Computed values

Calculations on Cr4MnAl [P4/mmm, no. 123] with r2SCAN yield a mean interband ε2 from 800 to 2500 nm of 21.
Calculations on LaNiSb [P63mc, no. 186] with r2SCAN yield a mean interband ε2 from 800 to 2500 nm of 20.
With r2SCAN, we obtain for Ti4PtC2 [Cmcm, no. 63] a mean interband ε2 from 800 to 2500 nm of 38.
Calculations on LaPt2Al5 [Immm, no. 71] with r2SCAN yield a mean interband ε2 from 800 to 2500 nm of 28.
With r2SCAN, we obtain for Ba6AgIn5 [Cmmm, no. 65] a mean interband ε2 from 800 to 2500 nm of 28.
With r2SCAN, we obtain for ZrZnGe [Pnma, no. 62] a mean interband ε2 from 800 to 2500 nm of 38.
Calculations on Fe2RhPt3 [Cmmm] with r2SCAN yield a mean interband ε2 from 800 to 2500 nm of 48.
Calculations on La2Ir3CuAs4 [P-4m2, no. 115] with r2SCAN yield a mean interband ε2 from 800 to 2500 nm of 29.